With r2SCAN, we obtain for Zr2VS4 in C2/m a log moment slope with log volume of 1.04 and a hydrostatic bulk modulus of 83.5 GPa.
With r2SCAN, we obtain for trigonal Ca3Mn2Cu2Sb4 in P-3m1 a log moment slope with log volume of 0.19 and a hydrostatic bulk modulus of 51.4 GPa.
Calculations on orthorhombic K3Pt2O4 in Cmcm with r2SCAN yield a log moment slope with log volume of 0.06 and a hydrostatic bulk modulus of 43.6 GPa.
With r2SCAN, we obtain for HfMnCo2Ir2Ga2 in P-4m2 a log moment slope with log volume of 0.93 and a hydrostatic bulk modulus of 198 GPa.
Calculations on tetragonal Zr3Ir in I-42m with r2SCAN yield a log moment slope with log volume of 9.85 and a hydrostatic bulk modulus of 126 GPa.
With r2SCAN, we obtain for tetragonal Ba2YO4 in I4/mmm a log moment slope with log volume of 0.17 and a hydrostatic bulk modulus of 89.1 GPa.
With r2SCAN, we obtain for orthorhombic Ti3V3Sb2 in Pmm2 a log moment slope with log volume of 5.16 and a hydrostatic bulk modulus of 114 GPa.
With r²SCAN+rVV10, we obtain for hexagonal La6MnSb2 in P-62m a log moment slope with log volume of 1.05 and a hydrostatic bulk modulus of 41.9 GPa.
With r2SCAN, we obtain for tetragonal Ti4CSb2 in I4/mmm a log moment slope with log volume of 3.30 and a hydrostatic bulk modulus of 102 GPa.
Calculations on La5Ge2Sb in I4/mcm with r2SCAN yield a log moment slope with log volume of 1.27 and a hydrostatic bulk modulus of 48.1 GPa.
Calculations on Sc5Fe in C2/m with r2SCAN yield a log moment slope with log volume of 1.72 and a hydrostatic bulk modulus of 59.1 GPa.
Calculations on tetragonal CeIrGe3 in I4mm with r2SCAN yield a log moment slope with log volume of 0.63 and a hydrostatic bulk modulus of 111 GPa.
With r2SCAN, we obtain for Ti3Rh2Pt in P4/mmm a log moment slope with log volume of 1.23 and a hydrostatic bulk modulus of 194 GPa.
Calculations on tetragonal PrFeSi in P4/nmm with r2SCAN (remark: 4f moments left out) yield a log moment slope with log volume of 0.78 and a hydrostatic bulk modulus of 73.4 GPa.
With r2SCAN, we obtain for tetragonal NiPd5Zn4 in P4/mmm a log moment slope with log volume of 1.14 and a hydrostatic bulk modulus of 163 GPa.
With r2SCAN, we obtain for HfZnAl in Imma a log moment slope with log volume of 3.08 and a hydrostatic bulk modulus of 125 GPa.